Simulation summary

SiIOCH(CH$_2$N(CH$_3$)$_2$)(CH$_3$) adsorbed on Ni/Si-terminated NiSi(111) | rev-vdW-DF2 | O-Si bond length of the adsorbed species: 1.69 Å | Si-I bond length of the adsorbed species: 2.62 Å